Calculated properties

| Crystal | Space group | Theory | Remark | Calculated band gap [eV] |
|---|---|---|---|---|
| PtSnTe | Pca21 | HSE06 | - | 0.17 |
| Ce4AmO9 | Imm2 | HSE06 | - | 0.29 |
| Y6SnGe2Te3 | C2/m, No. 12 | HSE06 | - | 0.00 |
| K3NbO2S2 | Fmm2, No. 42 | HSE06 | - | 4.06 |
| KLi2VS4 | Ama2, No. 40 | r2SCAN+rVV10 | - | 1.67 |
| ZrTi3Zn | P-1, No. 2 | r2SCAN | - | 0.00 |
| Cs2AgRhBr6 | Fm-3m, No. 225 | HSE06 | - | 1.54 |
| Na2HfI6 | R-3, No. 148 | HSE06 | - | 3.09 |
| Y4CoSe2S | P2/m, No. 10 | r2SCAN | - | 0.00 |
| SrMgPdZn2 | Imm2, No. 44 | r2SCAN | - | 0.00 |
| Tl3La2US6 | C2/m, No. 12 | HSE06 | - | 1.47 |
| SrFeCmO4 | I4mm | HSE06 | - | 3.64 |
| MnAl2TeO8 | Cmmm, No. 65 | HSE06 | - | 2.95 |
| Tl2ThI2Br4 | C2/m, No. 12 | HSE06 | - | 4.18 |
| DyOsB2 | Pnma, No. 62 | r2SCAN | 4f levels left out | 0.00 |
| CaNpP2 | R-3m, No. 166 | HSE06 | - | 1.13 |